Calculated properties

Crystal	Symmetry	System	Method	Remark	Result
LiTlRuH6	P312	-	LDA	-	calculated band gap 0.91 eV
hexagonal ordered Zr0.5Ti0.5Al3	P-6m2, #187	-	PBEsol	-	calculated band gap 0.00 eV
trigonal scandium indium nitride ScIn2N3	P-3m1, #164	-0.75% (0001) biaxial strain	PBEsol on HSE06 bands with spin–orbit coupling	-	electron mobility at 300 K (mean over directions) 1281 cm²/(V s); electron mobility at 300 K (in the strained plane, on average) 1246 cm²/(V s); electron mobility at 300 K (normal to the strained plane) 1352 cm²/(V s); hole mobility at 300 K (mean over directions) 138.3 cm²/(V s); hole mobility at 300 K (in the strained plane, on average) 184.1 cm²/(V s); hole mobility at 300 K (normal to the strained plane) 46.54 cm²/(V s)
monoclinic ordered ZnSnAs1.5Sb0.5	C2, #5	-	r2SCAN	-	volume 26.8 Å³/atom
GdSnN	P4/nmm	-	HSE06	-	formation energy -0.63 eV/atom
hexagonal cadmium molybdenum nitride CdMoN2	P6_3mc, #186	-	PBEsol	without LO-TO splitting	highest zone-center phonon 729 cm-1
rhombohedral Ti-Fe-Co-Au compound TiFeCo3Au	R3m, #160	-	r2SCAN+rVV10	doubtful	density of states within about 0.4 eV of the Fermi level 0.762 states/eV per atom; spin polarisation near the Fermi level -41.82 %; largest spin moment on one atom 2.857 μB; energy of mixing from TiCo4Au and TiFe4Au in the F-43m structure -38.40 meV/atom
tetragonal ordered Sr0.5Ca1.5Zn	P4mm, #99	-	r2SCAN	-	volume 32.0 Å³/atom